Simulation summary

1. α-cristobalite-type SiO2(101) with 4.9 CH3/nm² attached to surface silicon atoms, surface C atom (bonded to 3 H, and to O of the adsorbate; 0.3 Å above the adsorbate-free surface's top heavy atom) beside reacted atomic O (turned into CH3O (with CH3 from the slab, on Si)), coverage 0.61 × 10¹⁴ cm⁻²: r²SCAN+rVV10 (remark: other products may be lower) bond distance R(C–H) 1.09 angstrom, substrate–adsorbate bond distance d(C–O) 1.42 angstrom